DFT results

We ran BLYP on Cs2PbF2Br2Cl2 (Fmmm) and found that its theoretical energy band gap is 1.5 eV.
We ran DFT-HSE06 on calcium indium oxide (Ca3In2O6) (I4/mmm, #139) (6 GPa) and found that its theoretical energy band gap is 2.5 eV.
We ran DFT-HSE06 on SrRuO3 (SRO) (P21/m, #11) and found that its theoretical energy band gap is 1.5 eV. In the lab, SrRuO3 (phase not stated) shows a band gap of 0 eV (metallic, no gap).
We ran DFT (LDA) on Mo2Se4Te2Zr (Cm, #8) and found that its theoretical energy band gap is 0.0 eV.
We ran DFT-PBEsol on Hf2TaB6 (P6/mmm) and found that its theoretical energy band gap is 0.0 eV.
When molybdenum niobium arsenide (MoNbAs3) (C2/m, #12) (-1.6% biaxial strain parallel to (100)) is calculated with DFT-PBEsol, the theoretical energy band gap is 0.0 eV.
We ran r2SCAN+SOC on RuCo2Ir2ZnGa2 (P4mm) and found that its theoretical energy band gap is 0.0 eV.
When PbO2 (I41/amd) is calculated with DFT-HSE06, the theoretical energy band gap is 0.8 eV. Experimentally, PbO2 (β, P42/mnm) has an optical gap of 1.7 eV.